[HSE] α-Al2O3 (R-3c), S on O's site, charge +4, S relaxed off the site, like an interstitial beside a vacancy: distance from S to Al (the 3rd nearest Al among the neighbors of S and of its starting site) = 2.92 Å, stretching force constant between S and Al (the 3rd nearest Al among the neighbors of S and of its starting site) = 1.6 eV/Å², distance from S to Al (the 4th nearest Al among the neighbors of S and of its starting site) = 3.28 Å, stretching force constant between S and Al (the 4th nearest Al among the neighbors of S and of its starting site) = 1.1 eV/Å²